a film of Ni₃Sn₄ (001) on SnF₃ (100) was studied in r²SCAN+rVV10 with HSE06 band edges (remark: this method failed a lab check: a barrier's change between two metals on one substrate), where its electron barrier equals 0.753 eV and its hole barrier equals 3.22 eV.
a film of magnesium (0001) on boron phosphide (111)A, fit 3 was studied in r²SCAN+rVV10 with HSE06 band edges (remark: this method failed a lab check: a barrier's change between two metals on one substrate), where its electron barrier equals 1.17 eV and its hole barrier equals 0.785 eV.
a film of titanium nitride (100) on calcium oxide (100) was studied in r²SCAN+rVV10 with HSE06 band edges (remark: this method failed a lab check: a barrier's change between two metals on one substrate), where its electron barrier equals 1.69 eV and its hole barrier equals 3.62 eV.
Within r²SCAN+rVV10 with HSE06 band edges, a film of CoGa (110) on gallium arsenide (110) (remark: this method failed a lab check: a barrier's change between two metals on one substrate) is found to have an electron barrier of 0.316 eV and a hole barrier of 0.990 eV. In experiments on CoGa on GaAs, the Schottky barrier for electrons is 0.76 eV (contact codeposited in UHV).